We ran DFT-PBE on Mn2SeTe [P4/mmm] (remark: not the ground state) and found that its magnetic moment per atom is 2.30 Bohr magnetons per atom.
We ran DFT (r2SCAN) on orthorhombic LaV$_2$PbO$_6$ (lanthanum vanadium lead oxide) [Cmmm] and found that its magnetic moment per atom is 0.00 Bohr magnetons per atom.